DFT results

DFT-r2SCAN predicts that Mg3Au5 in Cmmm has an energy release (−ΔE) on reactive uptake of N₂ of 1.57 eV per molecule and a N₂ mass uptake (step 1) of 1.2 %.
DFT-r2SCAN gives tetragonal Tl₄CsF₅ in I-4, tetragonal a net magnetic moment μ of 0.00 μB per atom.
r²SCAN+rVV10 predicts that Na2CaZn3As4 in Imm2 has a ΔH_f of -0.63 eV/atom.
PBEsol+DMFT at 600 K with a fixed double counting, paramagnetic gives YCo4Ge2 in P42/mnm (double counting: fixed, kelvin: 600) a DMFT gap in the paramagnetic phase of 0.0 eV, a mass renormalisation factor within DMFT of 1.7, a DMFT Sommerfeld coefficient C_el/T per formula unit of 32.0 mJ/(mol K²), a largest screened local moment along one axis from paramagnetic DMFT of 0.4 μB and a largest single-axis instantaneous local moment from dynamical mean-field theory of 1.51 μB.